compound	symmetry	system	functional	remark	result
RhPt3Zn4	P4/mmm	Pt-site Pd (PdPt) (site 2 of 3), x_Pd = 16.7%	r2SCAN	-	electronic density of states near the Fermi level (within about 0.4 eV) 0.232 states/eV per atom
La3Ir7Cu2	C2/m	neutral Ir-site vacancy (VIr) (7-fold site), 36-atom cell, μ_i = μ_i(pure element)	r2SCAN	-	formation energy E_f 1.7 eV
CuGa3As2Se2	P-4m2	As-site Ge (GeAs), site fraction 1/8	AM05	-	calculated energy of the lowest unoccupied state relative to the highest occupied state 0.000 eV
ZrTa4	I4/m	Ta-site Sc (ScTa), site fraction 1/20	r2SCAN	-	substitution energy 0.5 eV
K3YCl6	R-3	neutral Cl interstitial (Cl_i), 30-atom supercell	r2SCAN	doubtful: the cell, or its vacuum, may be too small for this result	largest displacement magnitude among host-lattice atoms 1.145 angstrom
MgPd2Ga	P4/mmm	neutral Ga vacancy, 32-atom cell	HSE06	-	electronic density of states near the Fermi level (within about 0.4 eV) 0.317 states/eV per atom
Al4NPAs2	I-42m	-	mBEEF	-	average electron effective mass 0.24 m₀
MgRhPdZn	F-43m	(110) surface, 4.3 Å film	r²SCAN+SOC	-	electronic density of states near the Fermi level (within about 0.2 eV) 0.515 states/eV per atom
La3Pd2CuIn3(10-10) slab	P-62m	t_film = 6.6 Å	PBEsol	-	electronic density of states near the Fermi level (within about 0.2 eV) 0.741 states/eV per atom
BaCu2O4	I41/a	neutral Ba-site vacancy (VBa), 28-atom cell, μ_i = μ_i(pure element)	SevenNet-l3i5 (machine-learned potential)	-	formation energy E_f 8.0 eV
Ti3Ni2Si4	C2/m	(001) surface, 6.8 Å film	r2SCAN	-	calculated electronic band gap 0.0 eV
WSTe	Pmma	sheet, 2 layers	r2SCAN	-	EA 3.8 eV
Ba4IrCuZn2	P-6m2	(11-20) surface, 11.1 Å film	HSEsol	doubtful: it includes the strain energy of another functional's geometry	surface energy 0.5 J/m²
IrCoNiAl3	P3m1	Ni-site Ru (RuNi), site fraction 1/6	PBEsol	doubtful	total magnetic moment per cell 2.579 μB
FrOsF6	R-3	(11-20) surface, 12.1 Å film	r²SCAN+D3(BJ)-ATM	doubtful: it includes the strain energy of another functional's geometry	surface energy 0.1 J/m²
BiAlTe3(010) slab	P21/m	t_film = 16.6 Å	LDA	-	calculated direct gap E_g,dir 0.930 eV